Calculated properties

Crystal	Theory	Shortest distance to an Cu atom at the bottom of the step [Å]	qB at the foot of the step [e]	Absolute value of the Hirshfeld magnetic moment at the step's foot [μ_B]
one adsorbed cobalt atom at a step with a triangular microfacet (B type) on the (111) surface of copper	r2SCAN+rVV10	2.37	0.20	2.07